DFT results

Task: estimate the RPBE//rev-vdW-DF2 result for the reaction Si2H6* → 2 SiH3* on Co/Si-terminated CoSi(100) precovered with 1.3 iPr-amd per nm² (1.56 nm² cell, iPr-amd: N,N'-diisopropylacetamidinate) (remark: the barrier may be too high, as the path starts above the reactants' lowest state).
Answer: reverse activation barrier from the separately adsorbed products 1.87 eV and energy of the transition state relative to the gas-phase reactant 0.42 eV

Task: estimate the rev-vdW-DF2//r²SCAN+rVV10 result for the reaction GeH4(g) → GeH3* + H* (dissociative adsorption; GeH3 goes to the In rest atom and H to the In adatom) at an adatom and the nearest rest atom (bare In and bare In) on clean (2×2)-reconstructed InN(0001) with indium adatoms (cell cross-section 1.30 nm² parallel to the surface) (remark: not checked against measurements; its electronic state is in doubt; the path was followed in a higher electronic state; the surface has already gained unpaired spins).
Answer: adsorption energy before reaction (negative if bound) -0.33 eV

Task: estimate the DFT (PBEsol) result for wurtzite ZnO doped with Si (4.17% of cation sites), charge-compensated by cation vacancies (4.17% of cation sites) (zero stress, single Zn44Si2O48 SQS, lowest-energy unconstrained switching path found, 48 f.u. reversed) (remark: not checked against measurements).
Answer: switching barrier 35.3 meV per formula unit

Q: What does LDA on r²SCAN+rVV10 geometries give for a ferroelectric Pca2_1 Hf0.5Zr0.5O2(001) film sandwiched between Mo(110) electrodes under short-circuit conditions (8 cation planes thick, ordered alloy, bcc Mo strained to fit the film, single domain, polarization counted from cubic fluorite, with Sn in place of all the outermost cations at its top interface) (remark: not checked against measurements; an interface reacted)?
A: The difference between the polarities in the two interfaces' mean electron barrier (polarized up minus down) is -0.24 eV and the energy difference between the polarities (polarized up minus down) is -0.74 J/m².

Task: estimate the r²SCAN+rVV10 result for an initially clean SrO-ended tetragonal SrTiO3(001) slab in which 0.8 O nm⁻² have each been replaced by 2 Br (simulation cell with a 1.21 nm² cross-section parallel to the surface) (remark: from a provisional projection).
Answer: mean Br-Sr ICOHP (added Br bonded to 4 Sr) -0.72 eV and mean Br-Sr bond order ICOBI (added Br bonded to 4 Sr) 0.10

Q: What does r2SCAN meta-GGA give for an O atom (bonded to 2 In and 1 Ga; 3.78 Å from the defect) at interstitial H (charge -1; as a hydroxyl; nearest metals Ga at 2.4 Å, Ga at 2.5 Å, In at 2.6 Å, Ga at 2.7 Å and In at 2.9 Å) in amorphous In-Ga-Zn oxide (In:Ga:Zn = 2:3:1) (remark: such values missed their lab check; a learned potential made the glass; it may ionize in a larger cell; metals trap two of the electrons, and in HSE06 such forms are almost never as stable as charge +1)?
A: The quadrupole coupling C_Q of ¹⁷O is 5.56 MHz and the field-gradient asymmetry η is 0.47.

Task: estimate the r²SCAN+rVV10 result for a free-standing (001) film of 10 cation layers cut from rutile (P42/mnm) SnO2 (with 1 HF taken up on each face per 23 Å² cell) (remark: the same calculation in HSE06 missed its lab check; sensitive to the arrangement of H; the k-mesh can miss a band edge).
Answer: ionisation energy (from the bulk band edge, face with the higher vacuum level) 8.51 eV and ionisation energy (from the bulk band edge, face with the lower vacuum level) 8.45 eV

Q: What does r2SCAN meta-GGA give for the oxygen vacancy near the interface between HfO2 and Ga-terminated GaAs(001) (4.4 Å into the amorphous HfO2 from interface 2, the lower cation-terminated (001) face of GaAs against HfO2, at a site bonded to 3 Hf, Fermi level at the VBM of GaAs, against O2 molecules) (remark: one site in one model; a lower structure may be missing; not checked against measurements)?
A: The formation energy (charge +2) is 3.80 eV.

Task: estimate the optB88-vdW//rev-vdW-DF2 result for the reaction Rh(EtCp)(chd)* → Rh(cyclo[CH2CHCHCHCHCH])(EtCp)* + H* on Rh(111) precovered with 1.3 (EtCp) per nm² (1.57 nm² cell, chd: 1,3-cyclohexadiene) (remark: the same calculation in rev-vdW-DF2 missed its lab check on clean surfaces' barriers).
Answer: activation barrier from the adsorbed reactant 0.74 eV and energy of the transition state less that on the clean surface, both relative to the gas 0.17 eV

Task: estimate the HSE06 on r²SCAN geometries result for an In atom (bonded to 5 O; 2.87 Å from the defect) at interstitial H (charge +1; as a hydroxyl; nearest metals In at 2.6 Å, In at 2.7 Å, In at 2.8 Å, In at 2.9 Å and In at 3.0 Å) in amorphous indium-zinc oxide (5:1 In:Zn) (remark: such values missed their lab check, which had only other elements; a learned potential made the glass).
Answer: quadrupole coupling C_Q of ¹¹⁵In -257 MHz

Q: What does r²SCAN+rVV10 with HSE06 band edges give for an interstitial W atom (W_i) in Ge4Se3S in P-1, no. 2 (ordered structure, atoms exchanged with the bulk elements) (remark: a lower state may be missing; not checked against measurements)?
A: The formation energy with Fermi level in mid gap is 3.23 eV and the most stable charge with Fermi level in mid gap is 0.00 e.

Task: estimate the rev-vdW-DF2 result for RuCp2 adsorbed on bare Nb(110) (adsorbed without dissociation, 0.81/nm²) (remark: partly dissociated, with a bond stretched by over 18%).
Answer: shortest bond from adsorbate Ru to surface Nb 2.62 Å

Q: What does rev-vdW-DF2 give for C diffusion along the coincidence interface of Ru(0001) with two sheets of graphene (13:16 coincidence cell, 13.9° rotation, graphene strained -1% and -1%) (remark: the same calculation in r2SCAN missed its lab check; an idealized interface)?
A: The energy of the substitutional C above the most stable state of C there is 0.34 eV and the energy of the interstitial C above the most stable state of C there is 0.00 eV.

Q: What does r2SCAN meta-GGA give for an O atom (neighbours Ga at 1.98 Å (which has 5 O), In at 2.11 Å (5 O), In at 2.20 Å (6 O), In at 2.32 Å (6 O)) in amorphous indium gallium zinc oxide with an atomic ratio of In:Ga:Zn = 2:1:1 (quenched, defect-free, sample ID 8) (remark: not checked against measurements; a learned potential made the glass)?
A: The initial-state O 1s binding-energy shift (relative to its element's mean in the defect-free film) is 0.13 eV.

Task: estimate the r²SCAN on rescaled PBEsol geometries result for a free-standing 0.68 nm thick (111) film of Pt in Fm-3m (3 atomic layers, with 7.5 Cl atoms/nm² adsorbed in an ordered layer on the top face, 300 K, current along [10-1]) (remark: not checked against measurements; the adsorbed atoms are so close that they probably repel and overlap).
Answer: ballistic conductance per width (Fermi level shifted by -0.2 eV) 12.8 G₀/nm, ballistic conductance per width (Fermi level shifted by -0.1 eV) 12.6 G₀/nm, ballistic conductance per width (Fermi level shifted by +0.1 eV) 12.0 G₀/nm and ballistic conductance per width (Fermi level shifted by +0.2 eV) 11.0 G₀/nm

Q: What does HISS give for interstitial O near the interface of orthorhombic Hf0.5Zr0.5O2(100) on amorphous SiO2 (1.0 Å into the amorphous SiO2 from interface 2, bonded to 1 O at charge +2, bonded to 1 Hf + 1 Si at charge -2, Fermi level at the VBM of orthorhombic Hf0.5Zr0.5O2, against O2 molecules) (remark: one site in one model; includes a wider rearrangement of the stack; not checked against measurements)?
A: The formation energy (charge +1) is -2.44 eV.

Q: What does r²SCAN ΔSCF on r²SCAN+rVV10 geometries give for a Co atom (bonded to 5 C and Co) of intact adsorbed dicobalt hexacarbonyl tert-butylacetylene on bare NiSi(010), in the setting Pnma, whose b is the shortest axis (coverage 0.44 per nm²) (remark: not checked against measurements; the thin slab distorts; the surface is metastable, as it has a lower form; partly dissociated, with a bond stretched by over 18%; a bond of the surface opens; less sure for a transition metal in a compound)?
A: The core-level Co 2p3/2 binding-energy shift (relative to Co bonded to 5 C and Co in gaseous CCTBA, after adding the adsorbate-free surface's work function) is -2.78 eV, the initial-state part of the Co 2p3/2 shift (relative to Co bonded to 5 C and Co in gaseous CCTBA, after adding the adsorbate-free surface's work function) is -0.67 eV and the final-state (screening) part of the Co 2p3/2 shift (relative to Co bonded to 5 C and Co in gaseous CCTBA, after adding the adsorbate-free surface's work function) is -2.11 eV.

Q: What does optB86b-vdW give for WSSe bilayer, AbA AbA stacked, layers S-W-Se (lower) and Se-W-S (upper) counted from the bottom (+2% equibiaxial strain, bottom-up stacking notation, uppercase anions) (remark: not checked against measurements; sensitive to the choice of valence shells)?
A: The energy relative to AbA BcB stacking is 69.06 meV per unit cell and the interlayer spacing between the facing atomic planes is 3.814 Å.

Task: estimate the rev-vdW-DF2 result for atomic F on the Al-terminated γ-TiAl(110) surface (indices of the four-atom cell, the most weakly bound atom of an adsorbed layer of 10.2 F atoms/nm² (7 per cell), with the others left on the surface, most stable site).
Answer: largest displacement of a host atom (in the cell, from all its F atoms together) 1.02 Å and strain energy of the host lattice (in the cell, from all its F atoms together) 1.90 eV

Task: estimate the r²SCAN molecular dynamics result for a recoiling B atom in BN (hexagonal BN structure, bonded to 3 N, 192-atom cell at 0 K, at r2SCAN+rVV10's lattice, kicked along [0.82 0.18 -1 0.92], 69° from pointing at a bonded neighbour, on a line that passes 0.7 Å from the B atom 4.3 Å ahead, one trajectory after a recoil of 35.7 eV).
Answer: distance of the struck atom from its site (at 256.26 fs) 5.40 Å

Q: What does LAK on r²SCAN geometries give for a Zn atom (neighbours O at 1.94, 2.03 and 2.03 Å; H at 1.68 Å; nearest metal In at 2.94 Å; 1.68 Å from the defect) at an O vacancy holding one H (charge 0; as H on metal; the missing O was bonded to 2 In and 1 Zn; nearest metals Zn at 1.9 Å, In at 2.1 Å, In at 2.9 Å, In at 3.2 Å and In at 3.4 Å) in amorphous In-Zn oxide (In:Zn = 1:1) (remark: not checked against measurements; a learned potential made the glass; it may ionize in a larger cell; the isotropic part lacks core polarization; this form is never the stable one in HSE06)?
A: The isotropic ⁶⁷Zn hyperfine coupling is 19.7 MHz, the principal ⁶⁷Zn hyperfine value (smallest in size) is 18.1 MHz, the principal ⁶⁷Zn hyperfine value (middle in size) is 18.5 MHz and the principal ⁶⁷Zn hyperfine value (largest in size) is 22.4 MHz.

Task: estimate the HSE06 on r²SCAN geometries result for Mo on Si's site at the threading edge (a-type) dislocation in SiC in P63mc (4H polytype, Burgers vector 1/3⟨11-20⟩, line along [0001], glide plane (1-100), lowest core structure found, one defect per 10.1 Å of line) (remark: the same calculation in r2SCAN missed its lab check in Si; may not be converged with the cell's size; a better reconstructed core would probably bind less).
Answer: binding energy to the dislocation (positive if they attract, charge 0) 3.71 eV

Q: What does r2SCAN meta-GGA give for 3C-SiC (F-43m) with O on 3.12% of the C sites (1.5×10²¹ cm⁻³) (periodic array of neutral dopants, at the undoped r2SCAN lattice, site symmetry 3m, no spin-orbit coupling) (remark: not checked against measurements; another form is close in energy, and other methods may prefer it)?
A: The dopant scattering potential for electrons (rms matrix element times cell volume, between states 1.44 Å⁻¹ apart and 0.00 eV from the band edge) is 140 eV Å³.

Task: estimate the LAK on r²SCAN geometries result for InAlP2 (P-4m2) with Cd on 3.12% of the In sites (3.4×10²⁰ cm⁻³) (ordered alloy, periodic array of neutral dopants, at the undoped r2SCAN lattice, no spin-orbit coupling) (remark: not checked against measurements).
Answer: shift on doping of the lowest level into which the valence band edge splits -0.220 eV, spectral weight of the lowest level into which the valence band edge splits 14 %, shift on doping of the second-lowest level into which the valence band edge splits 0.078 eV and spectral weight of the second-lowest level into which the valence band edge splits 85 %